{"compound": "AlY2Sc", "space_group": "P4/mmm", "method": "HSE06", "density of states within about 0.2 eV of the Fermi energy [states/eV per atom]": 0.891, "mean Fermi speed [10⁵ m/s]": 2.712}